HSE06 hybrid DFT gives Sc_Si–H_i in 4H-silicon carbide (in its lowest form at each charge) (remark: not checked against measurements) a formation enthalpy change ΔH_f of the defect (q = -2, E_F = E_VBM) at -1.5% hydrostatic volumetric strain of 276 meV, a formation enthalpy change ΔH_f of the defect (q = -2, E_F = E_VBM) at +1.5% hydrostatic volumetric strain of -273 meV, a formation enthalpy change of the defect in charge state -2 with -2% equibiaxial strain in the (001) plane, Fermi energy at the valence-band edge of 550 meV, a formation enthalpy change of the defect in charge state -2 with +2% equibiaxial strain in the (001) plane, Fermi energy at the valence-band edge of -936 meV, a formation enthalpy change of the defect in charge state -2 with uniaxial loading along [100] to -1% strain, preferred orientation, Fermi energy at the valence-band edge of 2 meV and a formation enthalpy change of the defect in charge state -2 with uniaxial loading along [100] to +1% strain, preferred orientation, Fermi energy at the valence-band edge of -224 meV.
r2SCAN meta-GGA gives Mg replacing Al at the coincidence interface of RuAl(110) with O-terminated α-quartz SiO2(0001) (one solute atom per 1.26 nm², matched at 10:6 surface cells, rotated by 0°, SiO2 strained by 1.1% and -1%) (remark: not checked against measurements; an idealized interface, with no sites tried inside the SiO2; the partner has distorted; may not be fully relaxed; the host has moments that may be an artifact; the interface was relaxed in a higher electronic state) an energy of the solute at its most stable segregation site minus that on a substitutional site in bulk RuAl of -2.30 eV.
r2SCAN-D4//ωB97X-D3(BJ) predicts that the product complex for the gas-phase protonolysis reaction PtF6 + CH3SH → Pt(CH3S)F5 + HF (triplet) (remark: not checked against measurements; strong spin-orbit coupling is left out) has a relative enthalpy at 298 K (vs. separated reactants) of -256.1 kJ/mol.
transition-state theory on RPBE//r2SCAN+rVV10 gives the reaction Al-O-H* + TiCl4 → Al-O-TiCl3* + HCl (next cycle's ligand exchange; following O-H* + AlMe3 → O-AlMe2* + CH4 and then O-AlMe2* + H2O → O-AlMe(OH)* + CH4 and then O-AlMe(OH)* + H2O → O-Al(OH)2* + CH4; the grafted Al is bonded to one O and one OH of the surface) on α-cristobalite SiO2(101) with 4.9 single silanols per nm² (1.63 nm² cell) (remark: r2SCAN+rVV10 missed its lab check on barriers; the starting surface has a lower form) a base-10 logarithm of the forward reaction rate (s⁻¹ per vacant site) for the gaseous reactant at 1 Torr and 300 °C of -1.9 and a base-10 logarithm of the forward reaction rate (s⁻¹ per vacant site) for the gaseous reactant at 1 Torr and 400 °C of -1.5.
PBE0-D3(BJ)/SMD//B3LYP-D4 gives the aqueous cleavage of the Zr-O bond of ZrF3-OSi(OH)3 (a cluster model of a silicate of Zr) by HF2⁻ (3 further explicit waters, etchant at 1 mol/L, a path on which the metal first binds the new group) (remark: this method missed its lab check; the change with temperature is unreliable; the metal has fewer neighbors than in many solids, so may react far more easily than its film; the metal may hold too few waters; ωB97M-V's barriers on metals are below measured ones; forms with a further bridge, which can be much lower, were left out) a per-bond log10 TST rate (rate in s⁻¹) for 1 M etchant at T = 80 °C of 6.1.
LAK on r2SCAN geometries gives an In atom (with a share of the trapped electrons; neighbours O at 2.12, 2.14, 2.20, 2.24 and 2.36 Å; nearest metal Ga at 3.08 Å; 2.83 Å from the defect) at interstitial H (charge -1; as a hydroxyl; nearest metals In at 2.5 Å, Ga at 2.7 Å, In at 2.8 Å, In at 2.8 Å and Ga at 2.9 Å) in amorphous indium-gallium oxide (2:1 In:Ga) (remark: such values missed their lab check, which had only other elements; a learned potential made the glass; it may ionize in a larger cell; metals trap two of the electrons, and in HSE06 such forms are almost never as stable as charge +1; includes a lasting rearrangement of the glass) a ¹¹⁵In NQCC (C_Q) of 210 MHz and an EFG asymmetry parameter η of 0.78.
PBE0-D3(BJ)/SMD//B3LYP-D4 predicts that the aqueous cleavage of the Si-O bond of SiH(SiH3)2-OH (a cluster model of silicon) by acid hydrolysis with H3O⁺ (3 further explicit waters, etchant at 1 mol/L, associative path) (remark: this method missed its lab check; probably too high, as the hydronium must stay beside the bond) has a ΔG of the reactant complex vs. separated reactants (25 °C) of 22.8 kJ/mol, a free energy of TS1 (Si–O formation with H transfer) relative to the isolated reactants at 25 °C of 56.0 kJ/mol, a Gibbs energy of the addition intermediate at 25 °C measured from the isolated reactants of 47.9 kJ/mol, a free-energy change from the separated reactants to the second transition state (Si–O bond scission accompanied by hydrogen transfer) at 25 °C of 55.5 kJ/mol and a product-complex free energy at 25 °C, referenced to the free reactants of 24.4 kJ/mol.
HSE06 ΔSCF on r2SCAN+rVV10 geometries predicts that a surface Zn atom (bonded to 3 S, and to Br of the adsorbate; 2.0 Å below the adsorbate-free surface's top heavy atom) beside reacted HBr (split into Br (on Zn) and H (on S)) on zinc-blende ZnS(110) with one H2S per top-layer Zn, one third dissociated to SH + H (coverage 0.82 per nm²) (remark: its lab check passed, but had no case like this; the surface is metastable, as it has a lower form; other products may be lower) has a zinc 2p3/2 core-electron binding energy shift (ΔCEBE) from the same level in the substrate of -0.15 eV.
transition-state theory with Eckart tunneling on PW6B95-D3(BJ)//ωB97X-D3(BJ) predicts that the gas-phase protolysis Nb((CH3)3CN)(N(CH3)2)3 + CH3OH → Nb((CH3)3CN)(N(CH3)2)2(CH3O) + HN(CH3)2 (remark: the same calculation in ωB97M-V missed its lab check on rates; overstated, as the saddle lies below the reactants) has a log10 of the bimolecular rate constant in cm³/(molecule·s) at 100 °C (high-pressure limit) of -13.0, a log10 of the bimolecular rate constant in cm³/(molecule·s) at 200 °C (high-pressure limit) of -13.4, a log10 of the bimolecular rate constant in cm³/(molecule·s) at 300 °C (high-pressure limit) of -13.6 and a log10 of the bimolecular rate constant in cm³/(molecule·s) at 400 °C (high-pressure limit) of -13.7.
rev-vdW-DF2//r2SCAN+rVV10 gives the reaction Al* + 3 F* + Hacnac(g) → Al vacancy + AlF2(acnac)(g) + HF(g) (acnac = 4-iminopent-2-en-2-olate) at a top Al atom (originally bonded to 3 F and 3 O) on fluorine-passivated α-Al2O3(0001) with 10.2 fluorine atoms per nm² (in a rebuilt form of the surface, 1.37 nm² cell) (remark: r2SCAN+rVV10 missed its lab check on which materials etch; the surface has many rebuilt forms, and lower ones may exist) an energy change of the overall reaction per etched atom of 3.14 eV.
LAK on r2SCAN geometries gives S-substituted GaSb (F-43m, Sb-site dopant fraction 6.25%, dopant concentration 1.1×10²¹ cm⁻³) (periodic array of neutral dopants, at the undoped r2SCAN+rVV10 lattice, no spin-orbit coupling) (remark: the same calculation in HSE06 missed its lab check) a Burstein–Moss shift ΔE_BM (undoped host, rigid bands, same electron concentration) of 0.619 eV, a Drude effective mass of the dopant-free host with as many conduction electrons, modelled with rigid bands of 0.212 m_0 and an unscreened plasma frequency ħω_p (rigid-band model of the undoped host, same electron density) of 2.68 eV.
r2SCAN ΔSCF on HSE06 geometries gives an O atom (bonded to 3 Hf at 1.98 to 2.20 Å; 2.8 Å from the defect's centre; 4.6 Å into the amorphous HfO2 from the SiO2/HfO2 interface nearest the channel's upper face) at an O vacancy (charge 0; 3.5 Å into the amorphous HfO2 from the SiO2/HfO2 interface nearest the channel's upper face) in a stack of HfO2 on Si(001) with an interfacial SiO2 layer (remark: atoms' shifts narrowly missed their lab check; one small model of the interface; includes this model's interface dipole) an O 1s binding energy shift with respect to the average peak position within the amorphous SiO2 on top of the channel without the defect of -2.03 eV.